{"formula": "Cs4RhO4", "sg": "#12", "xc": "DFT (LDA)", "net magnetic moment μ [μ_B/atom]": 0.33}
{"formula": "SrLa5In4", "sg": "#123", "case": "cadmium dopant on an indium site (site 2 of 2), substitution level 1/16", "xc": "AM05", "remark": "doubtful: it includes the strain energy of another functional's geometry", "substitutional energy [eV]": 0.36}
{"formula": "SrYBS4", "sg": "#11", "case": "neutral sulfur-on-boron antisite defect, 28-atom host supercell, chemical potentials taken from the elemental phases", "xc": "PET-OMat-S+D3(BJ) (machine-learned potential)", "E_form [eV]": 3.41}
{"formula": "InAlAsSb", "sg": "P3m1", "case": "(11-20) surface, 8.6 Å film", "xc": "HLE16", "CBM depth below vacuum [eV]": 4.54}